Simulation summary

compound & space group & case & functional & ρλ along the c-axis [10⁻¹⁶ Ω m²] \\
\hline
tetragonal TiNi3Li2 intermetallic & P4/mmm, no. 123 & in the TiNi3Zn2 lattice & GGA-PBEsol & 10.65 \\